First-principles data

crystal  space group  case  functional  remark  mean radial displacement of the defect's first coordination shell (positive outward) [Å]  maximum change in position of a host atom [Å]
Br3 Ca1 Cs1  P6_3/mmc, no. 194  neutral Ca vacancy, 30-site supercell  r²SCAN  doubtful: the cell's symmetry or starting geometry may have kept it from a lower structure  -0.064  0.318
tetragonal perovskite BaTiO3  -  neutral O vacancy (next to 2 Ti), 30-site supercell  GGA-PBE  -  0.105  0.115
Al1 N2 Sc1  C2/m, no. 12  neutral Al vacancy (site 2 of 2), 24-site supercell  r²SCAN  -  0.154  0.182
La1 O3 Y1  P3m1, no. 156  neutral O vacancy (12-fold site), 30-site supercell  r²SCAN  -  0.025  0.084
YSc3Al2N6  P3m1  neutral N vacancy (site 5 of 6), 48-atom cell  r²SCAN  -  0.063  0.065
MnPd2Li  Fm-3m  neutral Mn-on-Pd antisite, 32-atom cell  GGA-PBEsol  -  0.047  0.055
Co1 Mg2 O4  Fd-3m, no. 227  neutral Mg vacancy, 28-site supercell  GGA-PBE  -  0.140  0.164
SnSi3Ge4  Pmm2  neutral Si vacancy (site 2 of 2), 32-atom cell  GGA-PBEsol  -  -0.294  0.480
6H-Ba4Ta2O9  P6_3/m, no. 176  neutral Ba vacancy (site 1 of 3), 30-site supercell  GGA-PBEsol  -  0.101  0.227
Ge1 Si1 Ti2  Pmmm, no. 47  neutral Si vacancy, 32-site supercell  GGA-PBEsol  -  -0.019  0.097
Mo1 S6 Se2 W3  P3m1, no. 156  neutral W vacancy (site 2 of 3), 36-site supercell  PBE+D3(BJ)  -  -0.034  0.126
C3 Nb2 Ta1  P2/m, no. 10  neutral Nb vacancy (site 3 of 3), 24-site supercell  r²SCAN  -  0.047  0.088
As2 Ga1 In4 Sb3  Cm, no. 8  neutral In on the As site (site 2 of 2), 30-site supercell  r²SCAN  -  0.085  0.110
Hg1 Mg2 S2 Se1  P3m1, no. 156  neutral Mg vacancy (next to 3 S and 1 Se), 24-site supercell  GGA-PBEsol  -  -0.081  0.375
Ba2 O6 Sn1 Zr1  P4/mmm, no. 123  neutral O vacancy (next to 2 Zr), 30-site supercell  GGA-PBEsol  -  0.057  0.158
Li2 Nb1 O6 Ta1  R3, no. 146  neutral Li vacancy (site 2 of 2), 40-site supercell  GGA-PBEsol  -  0.104  0.129
Bi4 Ca1 Cd1 O12  Pm, no. 6  neutral O vacancy (site 2 of 8), 36-site supercell  GGA-PBEsol  -  0.099  0.330
Al2 As1 In2 P3  R3m, no. 160  neutral In vacancy (next to 4 P), 32-site supercell  r²SCAN  -  -0.111  0.193
Cs1 O4 Se1  I4_1/amd, no. 141  neutral Se vacancy, 24-site supercell  GGA-PBEsol  -  -0.753  1.028
Al1 Ga1 N2  Cm, no. 8  neutral Ga vacancy (site 2 of 3), 24-site supercell  GGA-PBEsol  -  0.187  0.243
NiAs-type SnCu  P63/mmc  neutral Sn vacancy, 32-atom cell  LDA  -  0.049  0.082
Co1 Ni3 Si8  Pm-3m, no. 221  neutral Ni on the Si site, 24-site supercell  GGA-PBEsol  -  0.082  0.096
Al2 Au2 Th1  P4/nmm, no. 129  neutral Au on the Th site, 30-site supercell  r²SCAN  -  0.015  0.122
In4TeSe2S  P3m1  neutral In vacancy (site 3 of 4), 32-atom cell  PBE+D3(BJ)  -  -0.723  1.152
Ga6 Nb1 Ta1  C2/m, no. 12  neutral Ga vacancy (next to 8 Ga, 1 Nb and 3 Ta), 24-site supercell  GGA-PBE  -  -0.083  0.184
Sb4STe5  P1  neutral Sb vacancy (site 2 of 4), 30-atom cell  PBE+D3(BJ)  -  -0.091  0.202
C2 Si1 Ta1  P6_3mc, no. 186  neutral C vacancy (next to 3 Si and 1 Ta), 32-site supercell  GGA-PBEsol  -  -0.113  0.323
TiNbRu2  P4/mmm  neutral Ru vacancy, 32-atom cell  GGA-PBEsol  -  -0.089  0.117
O2 Si1  C2, no. 5  neutral Si vacancy (site 2 of 3), 24-site supercell  GGA-PBE  -  0.440  1.456
Nb1 O8 Ti2 W1  Cmmm, no. 65  neutral O vacancy (next to 1 Nb, 1 Ti and 1 W), 24-site supercell  GGA-PBEsol  -  -0.091  0.191
Al8 Cu4 Lu1  Immm, no. 71  neutral Al on the Cu site, 26-site supercell  GGA-PBE  -  0.040  0.066
Al1 As2 Ga4 Sb3  R3m, no. 160  neutral Ga vacancy (site 1 of 4), 30-site supercell  GGA-PBEsol  -  -0.227  0.591